PET-MAD-S 1.6 (machine-learned potential) predicts that zinc-blende BP (-1% [110] uniaxial strain) has an energy difference ΔE with respect to the unstrained lattice of 1.325 meV per atom and a uniaxial stress σ (positive in tension) of -3.736 GPa.
DFT (r2SCAN) gives HgCd4SeTe4 (No. 160) (under biaxial strain of -0.75% in the (0001) plane) an energy difference ΔE with respect to the unstrained lattice of 0.888 meV per atom and an average in-plane normal stress (+ tensile, − compressive) of -0.562 GPa.
MACE-MPA-0 (machine-learned potential) predicts that CuIn (No. 194) (ε = +3% along [1-100], all other strain components zero) has an energy difference ΔE with respect to the unstrained lattice of 3.880 meV per atom and a uniaxial stress σ (positive in tension) of 2.068 GPa.
PET-OMat-S (machine-learned potential) predicts that TiTa4Mo (C2/m) (+1.5% uniaxial strain along [100], other dimensions held) has an energy difference ΔE with respect to the unstrained lattice of 3.057 meV per atom and a uniaxial stress σ (positive in tension) of 3.663 GPa.
mBEEF predicts that Ba3OS2 (No. 164) (+1.6% [1-100] uniaxial strain) has an energy difference ΔE with respect to the unstrained lattice of 0.634 meV per atom and a uniaxial stress σ (positive in tension) of 0.500 GPa.
SevenNet-l3i5+D3(BJ) (machine-learned potential) gives Ta2O5 (Pmmn) (+4.5% biaxial strain in the (001) plane, other dimensions held) an energy difference ΔE with respect to the unstrained lattice of 87.14 meV per atom and an average in-plane normal stress (+ tensile, − compressive) of 19.80 GPa.
DFT (r2SCAN) predicts that Na2GeN2 (No. 139) (under biaxial strain of +0.75% in the (100) plane) has an energy difference ΔE with respect to the unstrained lattice of 0.716 meV per atom and an average in-plane normal stress (+ tensile, − compressive) of 0.923 GPa.
PET-MAD-S 1.6 (machine-learned potential) predicts that NaLuS2 (No. 166) (under biaxial strain of +3% in the (0001) plane) has an energy difference ΔE with respect to the unstrained lattice of 15.31 meV per atom and an average in-plane normal stress (+ tensile, − compressive) of 3.679 GPa.
DFT (LDA) gives SrPdF6 (Fm-3m) (+1% biaxial strain in the (001) plane) an energy difference ΔE with respect to the unstrained lattice of 1.378 meV per atom and an average in-plane normal stress (+ tensile, − compressive) of 1.563 GPa.
mBEEF predicts that YZrIr2Al (I-4m2) (-2.4% uniaxial strain along [001]) (remark: doubtful) has an energy difference ΔE with respect to the unstrained lattice of 5.329 meV per atom.
MACE-MPA-0 (machine-learned potential) gives Ga2SeTe2 (Cc) (-1.5% biaxial strain in the (010) plane, other dimensions held) an energy difference ΔE with respect to the unstrained lattice of 2.671 meV per atom and an average in-plane normal stress (+ tensile, − compressive) of -0.963 GPa.
DFT (r2SCAN) gives ZrGeO4 (Cmmm) (+1.5% biaxial strain in the (001) plane) an energy difference ΔE with respect to the unstrained lattice of 5.877 meV per atom and an average in-plane normal stress (+ tensile, − compressive) of 5.521 GPa.
BEEF-vdW gives ordered In0.75Ga0.25As (No. 115) (under biaxial strain of +1.5% in the (110) plane) an energy difference ΔE with respect to the unstrained lattice of 2.567 meV per atom and an average in-plane normal stress (+ tensile, − compressive) of 0.995 GPa.
MACE-MPA-0 (machine-learned potential) predicts that BaCuSn3 (No. 107) (+1% (100) biaxial strain, out-of-plane dimension fixed) has an energy difference ΔE with respect to the unstrained lattice of 1.711 meV per atom and an average in-plane normal stress (+ tensile, − compressive) of 0.959 GPa.
TM predicts that MgZrIrIn (No. 216) (+1.5% [110] uniaxial strain) has an energy difference ΔE with respect to the unstrained lattice of 1.868 meV per atom and a uniaxial stress σ (positive in tension) of 2.254 GPa.
MACE-MPA-0 (machine-learned potential) predicts that Z-phase TaCrN (P4/nmm) (+0.75% biaxial strain in the (001) plane) has an energy difference ΔE with respect to the unstrained lattice of 2.032 meV per atom and an average in-plane normal stress (+ tensile, − compressive) of 3.879 GPa.
GFN1-xTB (tight binding) gives Cu7Si (Fm-3m) (+0.5% uniaxial strain along [110]) an energy difference ΔE with respect to the unstrained lattice of 0.059 meV per atom and a uniaxial stress σ (positive in tension) of 0.296 GPa.
WC gives Ba2ZrPbO6 (Fm-3m) (+0.5% uniaxial strain along [111]) an energy difference ΔE with respect to the unstrained lattice of 0.211 meV per atom and a uniaxial stress σ (positive in tension) of 0.939 GPa.
DFT (r2SCAN) gives RbKBr2F2 (No. 63) (+3% (100) biaxial strain, out-of-plane dimension fixed) an energy difference ΔE with respect to the unstrained lattice of 8.070 meV per atom and an average in-plane normal stress (+ tensile, − compressive) of 1.531 GPa.
DFT (r2SCAN) gives Cd5SSe3Te (R3m) (+2.4% uniaxial strain along [11-20], other dimensions held) an energy difference ΔE with respect to the unstrained lattice of 3.894 meV per atom and a uniaxial stress σ (positive in tension) of 1.741 GPa.
hybrid DFT (HSE06) gives Si2Ge3C (No. 44) (under +1.5% shear between [010] and [100]) an energy difference ΔE with respect to the unstrained lattice of 0.718 meV per atom and a shear component of the stress tensor of 0.860 GPa.
DFT (PBEsol) predicts that Mg2PbSiSb4 (No. 82) (under biaxial strain of -1.6% in the (001) plane) has an energy difference ΔE with respect to the unstrained lattice of 2.409 meV per atom and an average in-plane normal stress (+ tensile, − compressive) of -0.747 GPa.
PET-MAD-S 1.6+D3(BJ) (machine-learned potential) predicts that Mo2W2Se7S (Cm) (-1% uniaxial strain along [001]) has an energy difference ΔE with respect to the unstrained lattice of 1.092 meV per atom and a uniaxial stress σ (positive in tension) of -1.743 GPa.
DFT (PBEsol) gives K2BaSnI6 (No. 146) (+1.6% [11-20] uniaxial strain) an energy difference ΔE with respect to the unstrained lattice of 0.344 meV per atom and a uniaxial stress σ (positive in tension) of 0.150 GPa.
DFT (PBEsol) predicts that Li2GeSe2Te (No. 44) (under biaxial strain of +1.5% in the (001) plane) has an energy difference ΔE with respect to the unstrained lattice of 1.328 meV per atom and an average in-plane normal stress (+ tensile, − compressive) of 0.559 GPa.
GFN1-xTB (tight binding) gives fluorite-type CoSi2 (Fm-3m) (-1% uniaxial strain along [111]) an energy difference ΔE with respect to the unstrained lattice of 0.671 meV per atom and a uniaxial stress σ (positive in tension) of -1.603 GPa.
SOGGA predicts that GaAlP2 (R-3m) (+2% biaxial strain in the (0001) plane) has an energy difference ΔE with respect to the unstrained lattice of 8.604 meV per atom and an average in-plane normal stress (+ tensile, − compressive) of 3.368 GPa.
optB88-vdW predicts that Ba2ZrTiO6 (No. 225) (+1.5% [111] uniaxial strain) has an energy difference ΔE with respect to the unstrained lattice of 2.510 meV per atom and a uniaxial stress σ (positive in tension) of 3.794 GPa.
DFT (PBEsol) predicts that Ca3AlO (No. 221) (-0.5% [110] uniaxial strain) (remark: doubtful: the k-mesh, or the interpolation on it, may be too coarse) has an energy difference ΔE with respect to the unstrained lattice of 0.171 meV per atom and a uniaxial stress σ (positive in tension) of -0.471 GPa.
PET-MAD-S 1.6 (machine-learned potential) gives LaLu3N2Se2F2 (No. 8) (under biaxial strain of -0.5% in the (010) plane) an energy difference ΔE with respect to the unstrained lattice of 0.443 meV per atom and an average in-plane normal stress (+ tensile, − compressive) of -0.745 GPa.
r2SCAN+rVV10 gives Se2S (No. 5) (under biaxial strain of +1% in the (010) plane) (remark: doubtful: it relaxed to a cell whose proportions differ from the given one's by over 8%) an energy difference ΔE with respect to the unstrained lattice of 0.988 meV per atom and an average in-plane normal stress (+ tensile, − compressive) of 0.604 GPa.
CHGNet 0.3.0 (machine-learned potential) predicts that AlBNP (No. 25) (-3% (010) biaxial strain, out-of-plane dimension fixed) (remark: doubtful: it relaxed to a cell whose proportions differ from the given one's by over 8%) has an energy difference ΔE with respect to the unstrained lattice of 16.85 meV per atom and an average in-plane normal stress (+ tensile, − compressive) of -8.165 GPa.